Computed values

formula & space group & functional & permittivity at 633 nm (ε1) & permittivity at 633 nm (ε2) \\
\hline
CuTi$_{6}$C$_{4}$ & Cmcm, no. 63 & DFT (r2SCAN) & 5.7 & 15 \\
RhNa$_{2}$P$_{2}$ & P4/mbm, no. 127 & DFT (r2SCAN) & 9.1 & 3.9 \\
La$_{3}$N$_{2}$ & P$\bar{3}$m1, no. 164 & r²SCAN+rVV10 & 0.10 & 5.5 \\
Y4Rh7Ge6 & Im-3m & DFT (r2SCAN) & 5.3 & 28 \\
NiYSi & I4$_{1}$md, no. 109 & DFT (r2SCAN) & -7.6 & 13 \\
NbTi$_{3}$Ge$_{2}$C$_{2}$ & P3m1, no. 156 & DFT (r2SCAN) & 2.4 & 17 \\
BiSn$_{12}$Pt$_{4}$ & Im$\bar{3}$, no. 204 & DFT (r2SCAN) & -9.8 & 18 \\
Nb$_{2}$ZrSi$_{2}$ & P4/mbm, no. 127 & DFT (r2SCAN) & 3.5 & 22 \\
CaIrSn5 & P4/mmm & DFT (r2SCAN) & -2.7 & 28 \\
PtCuBa$_{2}$O$_{6}$ & P$\bar{3}$m1, no. 164 & r²SCAN+U & 6.0 & 2.0 \\
LaSi$_{2}$ & C2/m, no. 12 & DFT (r2SCAN) & 3.3 & 15 \\
InY$_{2}$La$_{2}$ & R$\bar{3}$m, no. 166 & DFT (r2SCAN) & -6.9 & 28 \\
PdNi$_{2}$B & Cmcm, no. 63 & DFT (r2SCAN) & -9.5 & 18 \\
BaIn2Sb & P4mm & r²SCAN+rVV10 & 11 & 17 \\
Cu$_{2}$Ir$_{3}$Y & P6/mmm, no. 191 & DFT (r2SCAN) & -13 & 27 \\
Hf2ZrZnN & Cmcm & DFT (r2SCAN) & 3.6 & 20 \\
Ga$_{2}$Au$_{5}$Ge$_{2}$ & C2/m, no. 12 & DFT (r2SCAN) & -19 & 22 \\
Y$_{2}$B$_{5}$ & P2$_{1}$/c, no. 14 & DFT (r2SCAN) & 3.9 & 14 \\
V$_{2}$NbSi & Cmcm, no. 63 & DFT (r2SCAN) & 4.0 & 25 \\
InBiO$_{2}$ & P6$_{3}$/mmc, no. 194 & DFT (r2SCAN) & -1.8 & 1.9 \\
InNi$_{2}$Ba & R$\bar{3}$m, no. 166 & DFT (r2SCAN) & -1.2 & 13 \\
ScPt2In & Fm-3m & DFT (r2SCAN) & -8.6 & 5.2 \\
CuAgGa4 & P4/mmm & DFT (r2SCAN) & -18 & 35 \\
Zn$_{3}$Ni$_{4}$ & R$\bar{3}$, no. 148 & DFT (r2SCAN) & -8.4 & 17 \\